revTPSS gives a neutral Mg vacancy in Ir2 Mg2 Si1 in P4/mbm (40-atom cell, from the pure elements) (remark: doubtful: it includes the strain energy of another functional's geometry) a defect formation energy of 1.89 eV.

HSE06 predicts that a neutral Ti antisite on the Mo site in Al1 Mo2 Ti3 in P4/mmm (24-atom cell, from the pure elements) (remark: doubtful: it includes the strain energy of another functional's geometry) has a defect formation energy of 0.01 eV.